DFT results

* Be4GeTe5 (P6_3mc, No. 186): r2SCAN+rVV10 net magnetic moment 0.00 μB per atom
* ScTiRuRh (F-43m): r²SCAN volume 15.4 Å³ per atom
* ordered GaTe0.5Se0.5 (R3m, No. 160): vdW-DF3-opt2 formation energy -0.41 eV per atom
* Ga2MgSiAs4 (Pmn2_1, No. 31): HSE calculated least direct gap 1.61 eV
* KGaV2O7 (P21/c): r2SCAN+U net magnetic moment 0.00 μB per atom
* calcium metavanadate (CaV2O6) (C2/m, No. 12), temperature: 300: r2SCAN+U lattice thermal conductivity in its best direction at 300 K by the Boltzmann equation in r2SCAN+U 6.74 W/(m K), mean lattice thermal conductivity with one isotope of each element at 300 K by the Boltzmann equation in r2SCAN+U 3.97 W/(m K), share of the heat-carrying phonons' scattering that is by four-phonon collisions at 300 K by the Boltzmann equation in r2SCAN+U 22.7 %, free path beyond which half of the heat is carried at 300 K by the Boltzmann equation in r2SCAN+U 6.5 nm, lattice thermal conductivity along a at 300 K by the Boltzmann equation in r2SCAN+U 2.03 W/(m K), lattice thermal conductivity along b at 300 K by the Boltzmann equation in r2SCAN+U 6.74 W/(m K)
* Ga2O2NCl5 (P-1, No. 2): HSE calculated least direct gap 2.93 eV
* K4O2Br2 (I4/mmm, No. 139): HSE calculated least direct gap 3.38 eV
* ZrCa7N6 (Ibam, No. 72): r²SCAN density 3.13 g/cm³, energy above competing phases 58 meV/atom, cohesive energy 4.64 eV/atom
* Nb5Ba3O14N (P1, No. 1): r2SCANh formation energy -2.99 eV per atom
* Zr4YN6 (Cmcm, No. 63): r²SCAN net magnetic moment 0.00 μB per atom
* Si2C5 (Pna2_1, No. 33): r²SCAN formation energy 1.05 eV per atom
* BaMg(TeO3)2 (Pa-3): Meep, on r2SCAN with the gap of HSE06 wire grid's extinction ratio at 193 nm 16.8 dB, wire grid's transmittance at 193 nm 32 %
* Mo4TaN3 (P-6m2, No. 187): r²SCAN net magnetic moment 0.00 μB per atom
* Ga2Cd3As2Se2S (Pmn2_1, No. 31): r²SCAN volume 25.5 Å³ per atom
* FeCs4SbO6 (Amm2, No. 38): r2SCAN+U density 5.42 g/cm³, energy above competing phases 44 meV/atom
* chalcopyrite zinc tin nitride, temperature: 300, grain: 20: r²SCAN lattice thermal conductivity in its best direction at 300 K by the Boltzmann equation in r2SCAN 51.86 W/(m K), mean lattice thermal conductivity with one isotope of each element at 300 K by the Boltzmann equation in r2SCAN 55.88 W/(m K), share of the heat-carrying phonons' scattering that is by four-phonon collisions at 300 K by the Boltzmann equation in r2SCAN 5.0 %, free path beyond which half of the heat is carried at 300 K by the Boltzmann equation in r2SCAN 181.8 nm, lattice thermal conductivity along a at 300 K by the Boltzmann equation in r2SCAN 46.07 W/(m K), lattice thermal conductivity along b at 300 K by the Boltzmann equation in r2SCAN 46.07 W/(m K)
* lutetium tritelluride (LuTe3) (Cmcm, No. 63): r2SCAN+D4 calculated band gap 0.00 eV
* ThNa2As2 (P-3m1, No. 164): HSE06 with spin-orbit coupling where it matters, averaged at 300 K mean hole mass in HSE06 0.58 mₑ
* MgAlRhO4 (Imma): r²SCAN shear modulus 83 GPa, Young's modulus 218 GPa
* Sn3TeSe2 (Pnma, No. 62), temperature: 600, carriers: electrons, doping: 19: phonons at Γ and the response to a field (r2SCAN+rVV10) static permittivity, as AMSET was given it 32.0, polar phonon's effective energy 20 meV
* Sr2PtSb2 (Cmc21): r²SCAN density 6.69 g/cm³, energy above competing phases 69 meV/atom, cohesive energy 3.92 eV/atom
* Cs5NiO6 (P-1, No. 2): r2SCAN+U bulk modulus 27 GPa
* SrMgZnSb2 (P3m1): r²SCAN density 4.86 g/cm³, energy above competing phases 7 meV/atom, cohesive energy 2.78 eV/atom